Computed values

[r²SCAN] orthorhombic Mo₂W₂PdPt₇ (Pmm2), +0.75% equibiaxial strain in (001): maximum first-shell Pt–neighbour separation r_max = 2.833 angstrom, strain along the (001) plane normal = -0.502 %